Computed values

compound & symmetry & method & electron velocity roll-off from the peak field E_p to 2E_p [%] & maximum of the electron velocity–field curve [10⁷ cm/s] & electron ⟨v⟩ over the first 50 nm travelled at F = 20 kV/cm [10⁷ cm/s] & electron drift velocity at 20 kV/cm [10⁷ cm/s] \\
\hline
chalcopyrite In0.5Ga0.5P & I-42d & ensemble Monte Carlo (on r2SCAN's valleys corrected by HSE06) & 30 & 1.83 & 1.85 & 1.36 \\